First-principles data

tetragonal Li1 Sc1 Zn1 Zr1 in P4mm by HSE06 hybrid DFT (remark: doubtful: it includes the strain energy of another functional's geometry) => ΔEf -0.02 eV per atom
tetragonal Al1 Cu1 In1 Li1 S4 in I4̄ by DFT (PBEsol) => ΔEf -0.89 eV per atom
cubic Au1 Ni4 Sc1 in F4̄3m by DFT (PBEsol) => ΔEf -0.42 eV per atom
Ta3NbRu6 in Amm2 by r2SCAN meta-GGA => ΔEf -0.27 eV per atom
triclinic Ag1 Au1 Pd3 Sn1 in P1 by PET-OMat-S (machine-learned potential) => ΔEf -0.29 eV per atom
hexagonal B4 V1 Y1 in P6/mmm by RPA@r²SCAN => ΔEf -0.69 eV per atom
rhombohedral C2 Hf2 V1 in R3̄m by r2SCAN meta-GGA => ΔEf -0.69 eV per atom
hexagonal B1 Pd2 in P6₃/mmc by HSE06 hybrid DFT => ΔEf -0.22 eV per atom
tetragonal Mg2 Sn2 Sr1 in I4/mmm by HSE06 hybrid DFT => ΔEf -0.48 eV per atom
tetragonal Au2 Ni1 Zn1 in P4mm by PET-OMat-S (machine-learned potential) => ΔEf -0.11 eV per atom
palmierite-type Sr₃V₂O₈ by DFT (PBEsol) => ΔEf -2.93 eV per atom
tetragonal B2 Co2 Mo1 in I4/mmm by RPA@r²SCAN => ΔEf -0.22 eV per atom